According to LDA, monoclinic V<sub>2</sub>CrFe in C2 has an average DOS within approximately ±0.4 eV of the Fermi level of 1.070 states/eV per atom.

At the r²SCAN level, ZrTi in P-6m2 (1 + 1 superlattice) shows an average DOS within approximately ±0.4 eV of the Fermi level of 1.137 states/eV per atom, a free-carrier plasma energy averaged over all directions of 3.732 eV, a free-carrier plasma energy in the ab plane of 3.831 eV, a Drude ħω_p (c-axis component) of 3.527 eV, a (ρλ)_avg over directions of 14.04 10⁻¹⁶ Ω m² and an in-plane ρλ product of 14.29 10⁻¹⁶ Ω m².

According to r²SCAN, tetragonal BaSrCuO<sub>2</sub>Se in I4/mmm (+1% biaxial strain in the (001) plane) has an average DOS within approximately ±0.4 eV of the Fermi level of 0.345 states/eV per atom, a strain energy of 2.470 meV per atom and an average in-plane stress (tensile positive) of 1.955 GPa.

According to GGA-PBEsol, orthorhombic Ta<sub>2</sub>NbV<sub>3</sub>Mn<sub>6</sub> in Cmmm (+1% biaxial strain in the (010) plane) has an average DOS within approximately ±0.4 eV of the Fermi level of 0.516 states/eV per atom, a strain energy of 2.966 meV per atom and an average in-plane stress (tensile positive) of 3.692 GPa.

At the MGGAC level, monoclinic AuSeO<sub>3</sub> in P2<sub>1</sub>/m shows an average DOS within approximately ±0.4 eV of the Fermi level of 0.329 states/eV per atom.

At the LAK level, hexagonal Ti<sub>2</sub>SeO in P-62m shows an average DOS within approximately ±0.4 eV of the Fermi level of 0.210 states/eV per atom.

According to optB88-vdW, triclinic Pt<sub>5</sub>Ge in P-1 has an average DOS within approximately ±0.4 eV of the Fermi level of 0.911 states/eV per atom.

At the rVV10 level, orthorhombic V<sub>2</sub>FeNi<sub>9</sub> in Immm shows an average DOS within approximately ±0.4 eV of the Fermi level of 1.024 states/eV per atom, a near-E<sub>F</sub> spin polarization of -9.50 % and a max. atomic spin moment m<sub>s</sub> of 2.686 Bohr magnetons.

At the GGA-PBEsol level, MoAs in P-6m2 shows an average DOS within approximately ±0.4 eV of the Fermi level of 0.473 states/eV per atom, a G<sub>Hill</sub> of 116.0 GPa, an isotropic Young's modulus in the Voigt–Reuss–Hill (VRH) scheme of 292.2 GPa, a C<sub>11</sub> of 293.6 GPa, a C<sub>12</sub> of 115.0 GPa and a C<sub>13</sub> of 158.4 GPa.

According to r²SCAN+D3(BJ), VSe2 in R-3m has an average DOS within approximately ±0.4 eV of the Fermi level of 0.589 states/eV per atom, a near-E<sub>F</sub> spin polarization of 76.90 % and a max. atomic spin moment m<sub>s</sub> of 1.289 Bohr magnetons.

According to GGA-PBEsol, orthorhombic AuAgSn in Imm2 has an average DOS within approximately ±0.4 eV of the Fermi level of 0.329 states/eV per atom, a maximum phonon frequency at Γ (simulation cell) of 163.9 1/cm, a free-carrier plasma energy averaged over all directions of 6.813 eV and a (ρλ)_avg over directions of 11.40 10⁻¹⁶ Ω m².

At the vdW-DF3-opt1 level, rhombohedral Sn<sub>4</sub>Ge<sub>3</sub>Pb<sub>3</sub> in R3m shows an average DOS within approximately ±0.4 eV of the Fermi level of 0.189 states/eV per atom.